We ran r2SCAN on diffusion of interstitial oxygen in zincblende ZnTe (path: the lowest for long-range travel, charge 0) (remark: it may have changed its form; not checked against measurements) and found that its activation energy for migration in the most favorable orientation, (001) biaxial strain of +2% is 0.850 eV.